Simulation summary

## monoclinic Co2OsGe4Te2 (space group P21/c)
DFT (r2SCAN) results
formation energy per atom: -0.04 eV per atom

## orthorhombic Nb2CrBC2 (space group Cmcm)
DFT (r2SCAN) results
formation energy per atom: -0.57 eV per atom

## trigonal Ta4Ga2C3 (space group P-3m1)
DFT (r2SCAN) results
formation energy per atom: -0.56 eV per atom

## tetragonal YZr4C4N (space group I4/mmm)
DFT (PBEsol) results
formation energy per atom: -1.07 eV per atom

## trigonal CsSc2S3 (space group P-3m1)
r2SCAN+rVV10 results
formation energy per atom: -2.06 eV per atom

## orthorhombic Li2CuAl (space group Pmmm)
DFT (PBEsol) results
formation energy per atom: -0.12 eV per atom

## trigonal Co2TaSbO6 (space group P-3)
r2SCAN+U+rVV10 results
formation energy per atom: -1.97 eV per atom

## rhombohedral ZnAl (space group R-3m)
DFT (r2SCAN) results
formation energy per atom: 0.02 eV per atom

## KFeSi3O8 (space group P-1)
r2SCAN+U results
formation energy per atom: -2.77 eV per atom

## monoclinic Mn2Pd5Pb (space group C2/m)
DFT (r2SCAN) results
formation energy per atom: -0.41 eV per atom

## monoclinic K2Cu7Sn2O12 (space group C2/m)
r2SCAN+U+rVV10 results
formation energy per atom: -1.17 eV per atom

## Li2In4GaAlSb4Te4 (space group P-42m)
r2SCAN+rVV10 results
formation energy per atom: -0.47 eV per atom